Simulation summary

## bare Ir(111), surface Ir atom (bonded to 9 Ir, and to N of the adsorbate; 0.1 Å above the adsorbate-free surface's top heavy atom) beside intact adsorbed HNEt2, coverage 0.98 per nm²
r²SCAN+rVV10 results
minimum Ir–Ir bond length: 2.73 Å
maximum Ir–Ir bond length: 2.76 Å
substrate–adsorbate bond distance d(Ir–N): 2.19 Å